{"formula": "substitutional Mn on Cu sites at the (101)[010] symmetric tilt grain boundary of θ-phase CuAl2", "case": "0.92 nm² per solute atom", "xc": "DFT (r2SCAN)", "remark": "not checked against measurements; a lower structure of the clean boundary exists", "Rice-Wang change in work of separation per solute atom, solute at its most stable site on either fracture surface (negative if embrittling) [eV]": 0.02, "change in the Griffith work of interfacial separation due to the solute (most stable site on either fracture surface) [J/m²]": 0.00, "solute segregation energy to the free surface of CuAl2, substitutional bulk reference, most favourable site on either fracture surface (negative favours segregation) [eV]": -0.02}